{"formula": "lanthanum scandium aluminum oxide La2ScAlO6", "sg": "#123", "xc": "rSCAN", "calculated band gap [eV]": 3.41}
{"formula": "rock-salt TiN", "case": "ε = +1% along [110], all other strain components zero", "xc": "r2SCAN", "density of states within about 0.2 eV of the Fermi level [states/eV per atom]": 0.420, "mean Fermi velocity [10⁵ m/s]": 7.102, "energy relative to the unstrained cell [meV/atom]": 1.427, "uniaxial stress, positive in tension [GPa]": 5.346}